DFT results

trigonal Ge₂VSbTe₅ (P3m1); HSEsol; net magnetization: 0.22 μB per atom
AlIn3Sb2As2 (Pm); PET-OMAD-S (machine-learned potential); bulk modulus B0: 50 GPa
monoclinic TiSi₃O₈ (C2/m), keeping the GeSi₃O₈ lattice; r²SCAN; computed smallest direct gap: 2.286 eV
trigonal ordered In₀.₁₂₅Ga₀.₈₇₅As (P3m1); PW91 (remark: doubtful: it includes the strain energy of another functional's geometry); enthalpy of formation: -0.29 eV per atom